Calculated properties

Calculations on the band of the twist of CH2 bonded to C and N (the lower in wavenumber of 2 such; one mode per cell) at the reacting site after the step O-H* + SiMe3(NEt2) → O-SiMe2(NEt2)* + CH4 on OH-terminated amorphous SiO2 (4.1 OH nm⁻²) (cell area 1.5 nm²) with r2SCAN+rVV10 (remark: not checked against measurements; one small patch, and a learned potential made the glass; the product may have lower forms) yield an infrared intensity (per cell, field normal to the surface) of 1.4 km/mol.

Calculations on the band of the skeletal bend at C bonded to three C and Ru (mixed with the skeletal bend at CH bonded to two C and Ru; the 3rd highest in wavenumber of 4 such; 2 modes per cell) at the reacting site after the step Ru(EtCp)2 → C14H17Ru* + H* (Ru(EtCp)2 dissociates at a C-H bond of an ethyl's CH3) on Ir(111) covered by a quarter monolayer of fcc-hollow O in a (2×2) structure (cell area 1.0 nm²) with r2SCAN+rVV10 (remark: not checked against measurements; the product may have lower forms) yield an infrared intensity (per cell, field normal to the surface) of 1.7 km/mol.

With PBEsol, we obtain for the band of the wag of NH2 bonded to Ge (mixed with the Ge-N stretch of NH2 bonded to Ge; one mode per cell) at the reacting site after the step NH3(g) → NH2* + H* (at neighbouring atoms of two dimers in one row (bare Ge and bare Ge)) on clean (2 × 1) Si(001) surface (cell area 2.4 nm²) (remark: not checked against measurements; the product may have lower forms) an infrared intensity (per cell, field normal to the surface) of 1.4 km/mol.